* SnBiVO5 (P-1): PBE+U volume 17 Å³ per atom
* platinum disulphide (Fd-3m): PBE D_calc 6.681 g/cm³, average distance from each atom to its closest neighbor 2.401 Å, cell length a 10.10 Å, mean Pt-site bond distance (CN = 6) 2.401 Å; vs experiment: PtS2 (P-3m1): density = 7.85 g/cm³ (300 K)
* InAlP2 (P-4m2), -0.8% biaxial strain in the (001) plane: r²SCAN volume 23 Å³ per atom
* Bi2Sb4Se6Te3, two-dimensional crystal: PBE cell length a 4.190 Å, lattice constant b 21.79 Å, average distance from each atom to its closest neighbor 2.893 Å, distance between the outermost atomic planes 7.313 Å
* molybdenum: optB86b-vdW mean density of states in a window of roughly ±0.2 eV centred on E_F 0.626 states/eV per atom, mean Fermi velocity ⟨v_F⟩ 7.954 10⁵ m/s, G_VRH 123.3 GPa, modulus of elasticity (Hill average) 321.6 GPa, C11 482.1 GPa, C12 169.7 GPa; vs experiment: shear modulus = 125 GPa (bcc, polycrystal), Young's modulus = 325 GPa (293 K), C11 = 450.02 GPa (bcc), C12 = 176 GPa (single crystal, 293 K, ultrasonic)
* Nb2O5 (P2/m): r²SCAN (remark: doubtful: it includes the strain energy of another functional's geometry) relative total energy (I4/mmm phase taken as zero) -136.3 meV atom⁻¹
* mercury monochloride (I4/mmm): r2SCAN+D3(BJ) (remark: doubtful) cell length a 4.443 Å; vs experiment: a = 4.478, c = 10.91 Å (calomel, 299 K, X-ray diffraction)
* InGaSe2 (P4/mmm): SevenNet-l3i5 (machine-learned potential) C44 16.97 GPa, polycrystalline Poisson's ratio ν (Hill average) 0.308, aggregate compressional wave velocity V_P 3.548 km s⁻¹, polycrystalline shear wave velocity 1.870 km s⁻¹, Debye temperature from elastic constants 215.7 K